Calculated properties

Crystal	System	Functional	Shortest Bi-Bi distance within the cluster [Å]	Shortest distance to a surface Se atom [Å]	Net Bader charge on the cluster [e]	Net Hirshfeld spin moment on the cluster [μB]	Adhesion energy against the free cluster frozen in this shape (positive if bound) [eV]
a 2-atom Bi cluster on monolayer 1T-PtSe2	lowest heaped or upright form	r²SCAN+rVV10	2.69	3.40	0.15	0.2	0.40